## ScMgPdSn (F-43m)
DFT (r2SCAN) results
orbital-resolved DOS at EF for Sc 3d (eV⁻¹ per Sc atom): 0.69
orbital-resolved DOS at EF for Pd 4d (eV⁻¹ per Pd atom): 0.15
orbital-resolved DOS at EF for Sn 5s (eV⁻¹ per Sn atom): 0.012
orbital-resolved DOS at EF for Sn 5p (eV⁻¹ per Sn atom): 0.27

## RhPt₉In₂ (P4/mmm)
DFT (r2SCAN) results
orbital-resolved DOS at EF for Rh 4d (eV⁻¹ per Rh atom): 1.49
orbital-resolved DOS at EF for Pt 5d (eV⁻¹ per Pt atom): 0.91
orbital-resolved DOS at EF for In 5s (eV⁻¹ per In atom): 0.078
orbital-resolved DOS at EF for In 5p (eV⁻¹ per In atom): 0.12

## Pd3Bi2P (Cmcm)
DFT (r2SCAN) results
orbital-resolved DOS at EF for Pd 4d (eV⁻¹ per Pd atom): 0.35
orbital-resolved DOS at EF for Bi 6s (eV⁻¹ per Bi atom): 0.046
orbital-resolved DOS at EF for Bi 6p (eV⁻¹ per Bi atom): 0.60
orbital-resolved DOS at EF for P 3p (eV⁻¹ per P atom): 0.59

## YScPd₄Al₂ (P-6m2)
DFT (r2SCAN) results
orbital-resolved DOS at EF for Y 4d (eV⁻¹ per Y atom): 0.76
orbital-resolved DOS at EF for Sc 3d (eV⁻¹ per Sc atom): 0.80
orbital-resolved DOS at EF for Pd 4d (eV⁻¹ per Pd atom): 0.15
orbital-resolved DOS at EF for Al 3p (eV⁻¹ per Al atom): 0.75

## TiCoRh₄Zn₂ (P4/mmm)
DFT (r2SCAN) results
orbital-resolved DOS at EF for Ti 3d (eV⁻¹ per Ti atom): 0.26
orbital-resolved DOS at EF for Co 3d (eV⁻¹ per Co atom): 1.46
orbital-resolved DOS at EF for Rh 4d (eV⁻¹ per Rh atom): 0.72
orbital-resolved DOS at EF for Zn 3d (eV⁻¹ per Zn atom): 0.011

## BaZn₂GaSn (I4mm)
DFT (r2SCAN) results
orbital-resolved DOS at EF for Ba 5d (eV⁻¹ per Ba atom): 0.37
orbital-resolved DOS at EF for Zn 3d (eV⁻¹ per Zn atom): 0.012
orbital-resolved DOS at EF for Ga 4s (eV⁻¹ per Ga atom): 0.037
orbital-resolved DOS at EF for Ga 4p (eV⁻¹ per Ga atom): 0.47
orbital-resolved DOS at EF for Sn 5s (eV⁻¹ per Sn atom): 0.026
orbital-resolved DOS at EF for Sn 5p (eV⁻¹ per Sn atom): 0.48

## Sc₆Fe₂Sn (Immm)
DFT (r2SCAN) results
orbital-resolved DOS at EF for Sc 3d (eV⁻¹ per Sc atom): 0.71
orbital-resolved DOS at EF for Fe 3d (eV⁻¹ per Fe atom): 0.54
orbital-resolved DOS at EF for Sn 5s (eV⁻¹ per Sn atom): 0.009
orbital-resolved DOS at EF for Sn 5p (eV⁻¹ per Sn atom): 0.093

## Mg₃Ag₂Sn (P4/mmm)
DFT (r2SCAN) results
orbital-resolved DOS at EF for Ag 4d (eV⁻¹ per Ag atom): 0.027
orbital-resolved DOS at EF for Sn 5s (eV⁻¹ per Sn atom): 0.097
orbital-resolved DOS at EF for Sn 5p (eV⁻¹ per Sn atom): 0.51

## Cu₂Mo₃Se₄ (P-1)
DFT (r2SCAN) results
orbital-resolved DOS at EF for Cu 3d (eV⁻¹ per Cu atom): 0.075
orbital-resolved DOS at EF for Mo 4d (eV⁻¹ per Mo atom): 0.73
orbital-resolved DOS at EF for Se 4p (eV⁻¹ per Se atom): 0.27

## Ti₃CPN (P-3m1)
DFT (r2SCAN) results
orbital-resolved DOS at EF for Ti 3d (eV⁻¹ per Ti atom): 0.37
orbital-resolved DOS at EF for C 2p (eV⁻¹ per C atom): 0.028
orbital-resolved DOS at EF for P 3p (eV⁻¹ per P atom): 0.061
orbital-resolved DOS at EF for N 2p (eV⁻¹ per N atom): 0.089

## Zr4C2AsS (P-6m2)
DFT (r2SCAN) results
orbital-resolved DOS at EF for Zr 4d (eV⁻¹ per Zr atom): 0.58
orbital-resolved DOS at EF for C 2p (eV⁻¹ per C atom): 0.073
orbital-resolved DOS at EF for As 4s (eV⁻¹ per As atom): 0.009
orbital-resolved DOS at EF for As 4p (eV⁻¹ per As atom): 0.29
orbital-resolved DOS at EF for S 3p (eV⁻¹ per S atom): 0.056

## SrAuIn4 (Cmcm)
DFT (r2SCAN) results
orbital-resolved DOS at EF for Sr 4d (eV⁻¹ per Sr atom): 0.26
orbital-resolved DOS at EF for Au 5d (eV⁻¹ per Au atom): 0.058
orbital-resolved DOS at EF for In 5s (eV⁻¹ per In atom): 0.078
orbital-resolved DOS at EF for In 5p (eV⁻¹ per In atom): 0.22

## CaY (R-3m)
DFT (r2SCAN) results
orbital-resolved DOS at EF for Ca 3d (eV⁻¹ per Ca atom): 0.54
orbital-resolved DOS at EF for Y 4d (eV⁻¹ per Y atom): 0.85

## Ba₂In₄GaSn₃ (P-4m2)
DFT (r2SCAN) results
orbital-resolved DOS at EF for Ba 5d (eV⁻¹ per Ba atom): 0.23
orbital-resolved DOS at EF for In 5s (eV⁻¹ per In atom): 0.080
orbital-resolved DOS at EF for In 5p (eV⁻¹ per In atom): 0.18
orbital-resolved DOS at EF for Ga 4s (eV⁻¹ per Ga atom): 0.090
orbital-resolved DOS at EF for Ga 4p (eV⁻¹ per Ga atom): 0.31
orbital-resolved DOS at EF for Sn 5s (eV⁻¹ per Sn atom): 0.051

## AgPt(PO₄)₂ (P-1)
DFT (r2SCAN) results
orbital-resolved DOS at EF for Ag 4d (eV⁻¹ per Ag atom): 0.60
orbital-resolved DOS at EF for Pt 5d (eV⁻¹ per Pt atom): 0.56
orbital-resolved DOS at EF for P 3p (eV⁻¹ per P atom): 0.010
orbital-resolved DOS at EF for O 2p (eV⁻¹ per O atom): 0.23

## Mg₂ZnIn (P4/mmm)
DFT (r2SCAN) results
orbital-resolved DOS at EF for Zn 3d (eV⁻¹ per Zn atom): 0.008
orbital-resolved DOS at EF for In 5s (eV⁻¹ per In atom): 0.067
orbital-resolved DOS at EF for In 5p (eV⁻¹ per In atom): 0.54

## Co₃GaSn₅ (C2/m)
DFT (r2SCAN) results
orbital-resolved DOS at EF for Co 3d (eV⁻¹ per Co atom): 0.28
orbital-resolved DOS at EF for Ga 4s (eV⁻¹ per Ga atom): 0.027
orbital-resolved DOS at EF for Ga 4p (eV⁻¹ per Ga atom): 0.20
orbital-resolved DOS at EF for Sn 5s (eV⁻¹ per Sn atom): 0.021
orbital-resolved DOS at EF for Sn 5p (eV⁻¹ per Sn atom): 0.16

## Cu₄Ag₃Au₂ (C2/m)
DFT (r2SCAN) results
orbital-resolved DOS at EF for Cu 3d (eV⁻¹ per Cu atom): 0.097
orbital-resolved DOS at EF for Ag 4d (eV⁻¹ per Ag atom): 0.046
orbital-resolved DOS at EF for Au 5d (eV⁻¹ per Au atom): 0.067

## BaPdAuGaSn (P4/nmm)
DFT (r2SCAN) results
orbital-resolved DOS at EF for Ba 5d (eV⁻¹ per Ba atom): 0.29
orbital-resolved DOS at EF for Pd 4d (eV⁻¹ per Pd atom): 0.19
orbital-resolved DOS at EF for Au 5d (eV⁻¹ per Au atom): 0.082
orbital-resolved DOS at EF for Ga 4s (eV⁻¹ per Ga atom): 0.047
orbital-resolved DOS at EF for Ga 4p (eV⁻¹ per Ga atom): 0.42
orbital-resolved DOS at EF for Sn 5s (eV⁻¹ per Sn atom): 0.058

## Ca2AuAs2 (C2/m)
DFT (r2SCAN) results
orbital-resolved DOS at EF for Ca 3d (eV⁻¹ per Ca atom): 0.027
orbital-resolved DOS at EF for Au 5d (eV⁻¹ per Au atom): 0.016
orbital-resolved DOS at EF for As 4s (eV⁻¹ per As atom): 0.013
orbital-resolved DOS at EF for As 4p (eV⁻¹ per As atom): 0.048

## KCuCrSe₃ (P2₁/m)
DFT (r2SCAN) results
orbital-resolved DOS at EF for Cu 3d (eV⁻¹ per Cu atom): 0.33
orbital-resolved DOS at EF for Cr 3d (eV⁻¹ per Cr atom): 0.19
orbital-resolved DOS at EF for Se 4p (eV⁻¹ per Se atom): 0.35

## Zr₆AuC₄ (Cmcm)
DFT (r2SCAN) results
orbital-resolved DOS at EF for Zr 4d (eV⁻¹ per Zr atom): 0.48
orbital-resolved DOS at EF for Au 5d (eV⁻¹ per Au atom): 0.13
orbital-resolved DOS at EF for C 2p (eV⁻¹ per C atom): 0.092

## ScRuPdAl (F-43m)
DFT (r2SCAN) results
orbital-resolved DOS at EF for Sc 3d (eV⁻¹ per Sc atom): 0.18
orbital-resolved DOS at EF for Ru 4d (eV⁻¹ per Ru atom): 0.20
orbital-resolved DOS at EF for Pd 4d (eV⁻¹ per Pd atom): 0.11
orbital-resolved DOS at EF for Al 3p (eV⁻¹ per Al atom): 0.14

## CuAl (I4₁/amd)
DFT (r2SCAN) results
orbital-resolved DOS at EF for Cu 3d (eV⁻¹ per Cu atom): 0.12
orbital-resolved DOS at EF for Al 3p (eV⁻¹ per Al atom): 0.25

## Li₂NiAl₈ (P4/mmm)
DFT (r2SCAN) results
orbital-resolved DOS at EF for Ni 3d (eV⁻¹ per Ni atom): 0.18
orbital-resolved DOS at EF for Al 3p (eV⁻¹ per Al atom): 0.26

## Au₄GeBi (F-43m)
DFT (r2SCAN) results
orbital-resolved DOS at EF for Au 5d (eV⁻¹ per Au atom): 0.078
orbital-resolved DOS at EF for Ge 4s (eV⁻¹ per Ge atom): 0.052
orbital-resolved DOS at EF for Ge 4p (eV⁻¹ per Ge atom): 0.64
orbital-resolved DOS at EF for Bi 6s (eV⁻¹ per Bi atom): 0.036
orbital-resolved DOS at EF for Bi 6p (eV⁻¹ per Bi atom): 0.62

## HfZrNi (Ima2)
DFT (r2SCAN) results
orbital-resolved DOS at EF for Hf 5d (eV⁻¹ per Hf atom): 0.89
orbital-resolved DOS at EF for Zr 4d (eV⁻¹ per Zr atom): 0.90
orbital-resolved DOS at EF for Ni 3d (eV⁻¹ per Ni atom): 0.34

## Cs₃U₃NpS₈ (R-3m)
r2SCAN+rVV10 results
orbital-resolved DOS at EF for U 6d (eV⁻¹ per U atom): 0.17
orbital-resolved DOS at EF for U 5f (eV⁻¹ per U atom): 0.78
orbital-resolved DOS at EF for Np 6d (eV⁻¹ per Np atom): 0.15
orbital-resolved DOS at EF for Np 5f (eV⁻¹ per Np atom): 0.095
orbital-resolved DOS at EF for S 3p (eV⁻¹ per S atom): 0.049

## La₂RhIr₃Sb₄ (P-4m2)
DFT (r2SCAN) results
orbital-resolved DOS at EF for La 5d (eV⁻¹ per La atom): 0.75
orbital-resolved DOS at EF for La 4f (eV⁻¹ per La atom): 0.12
orbital-resolved DOS at EF for Rh 4d (eV⁻¹ per Rh atom): 0.60
orbital-resolved DOS at EF for Ir 5d (eV⁻¹ per Ir atom): 0.47
orbital-resolved DOS at EF for Sb 5s (eV⁻¹ per Sb atom): 0.051
orbital-resolved DOS at EF for Sb 5p (eV⁻¹ per Sb atom): 0.30

## VNiAs (Pnma)
DFT (r2SCAN) results
orbital-resolved DOS at EF for V 3d (eV⁻¹ per V atom): 0.76
orbital-resolved DOS at EF for Ni 3d (eV⁻¹ per Ni atom): 0.32
orbital-resolved DOS at EF for As 4s (eV⁻¹ per As atom): 0.011
orbital-resolved DOS at EF for As 4p (eV⁻¹ per As atom): 0.098

## Hf₂Co₂Ir₂GaAl (P-4m2)
DFT (r2SCAN) results
orbital-resolved DOS at EF for Hf 5d (eV⁻¹ per Hf atom): 0.28
orbital-resolved DOS at EF for Co 3d (eV⁻¹ per Co atom): 0.25
orbital-resolved DOS at EF for Ir 5d (eV⁻¹ per Ir atom): 0.23
orbital-resolved DOS at EF for Ga 4s (eV⁻¹ per Ga atom): 0.022
orbital-resolved DOS at EF for Ga 4p (eV⁻¹ per Ga atom): 0.20
orbital-resolved DOS at EF for Al 3p (eV⁻¹ per Al atom): 0.21

## CoAlSi (F-43m)
DFT (r2SCAN) results
orbital-resolved DOS at EF for Co 3d (eV⁻¹ per Co atom): 0.94
orbital-resolved DOS at EF for Al 3p (eV⁻¹ per Al atom): 0.32
orbital-resolved DOS at EF for Si 3p (eV⁻¹ per Si atom): 0.42